Compound; System; Theory; Remark; log10 θ_mol,eq (fractional, non-reactive) at 400 °C
amorphous Si3N4 with 4.3 NH2 and 4.3 NH per nm²; "MoO2Cl2 adsorbed on a full inhibitor layer of hexafluoroacetylacetone (enol) (bound by Hhfac + NH2* → C5HO2F6* + NH3; 1.7 per nm²), 1.16 nm² cell, gas at 10 Pa"; transition-state theory on rev-vdW-DF2//r2SCAN+rVV10; "not checked against measurements; one patch of a glass that a learned potential made; the slab has a lower form; with estimated vibrations"; -10.9